Simulation summary

Calculations on Y/Ge co-doped Hf0.5Zr0.5O2 (6.25/3.12 cat.%, antipolar o-phase, Pbca) with 1.56% of its O sites vacant for charge balance (stress-free, one quasi-random Zr15Hf14Y2GeO63 cell) with DFT-LDA (remark: not checked against measurements) yield an energy relative to the polar Pca21 phase of -8.8 meV per formula unit.
With r²SCAN, we obtain for antipolar orthorhombic Pbca ZrO2 with a gadolinium cation fraction of 12.5% and a compensating oxygen-vacancy concentration of 3.12% of O sites (stress-free, one quasi-random Zr28Gd4O62 cell) (remark: not checked against measurements; a more distorted form of the stress-free polar phase is lower) an energy relative to the polar Pca21 phase of -12.5 meV per formula unit.